Simulation summary

PBEsol run on Ti6In2N (P-3m1), at 4.5 GPa finished: computed bandgap = 0.0 eV
PBEsol run on Ru2PtPdNi4 (Pmm2), (010) in-plane biaxial strain of +2% finished: density of electronic states g(E) within roughly 0.2 eV on either side of the Fermi level = 1.766 states/eV per atom, total energy per atom referenced to zero strain = 8.613 meV per atom, ⟨σ∥⟩ (tension positive) = 5.513 GPa
mBEEF run on Pd8Al (I4/mmm) finished: cell volume per atom = 14 Å³/atom
r2SCAN0 run on MgZnV2O6 (Amm2), spins parallel finished: maximum local spin moment = 1.043 Bohr magnetons